First-principles data

Formula & Case & Theory & Remark & Al-N bond length in the transition state (breaking bond) [Å] & TS imaginary mode frequency with a frozen slab (absolute value) [cm⁻¹] & net Bader charge of the adsorbate at the transition state [e] & ZPE correction to the forward barrier [eV] \\
\hline
reaction Al(N(CH3)2)3I* → Al(N(CH3)2)2I* + N(CH3)2* on Al/Cu-terminated η2-CuAl(001) (axes b < c < a) & - & rev-vdW-DF2 & DFT didn't follow the whole path & 2.04 & 20 & -0.99 & -0.07 \\
reaction AlH2(iPr-amd)* → AlH2* + iPr-amd* on Al-terminated NiAl(100) & iPr-amd: N,N'-diisopropylacetamidinate & rev-vdW-DF2 & the barrier may be far too high, as the path may not begin at the reactant's lowest pose & 2.48 & 79 & -1.72 & 0.04 \\